Calculated properties

r²SCAN+rVV10 predicts that YMnZr5Mo11O48 [Cm] has a formation energy of -2.47 eV/atom.
r²SCAN+rVV10 gives NaMoSeS [P-1] a density of 5.17 g/cm³, an energy above competing phases of 23 meV/atom and a cohesive energy of 4.21 eV/atom.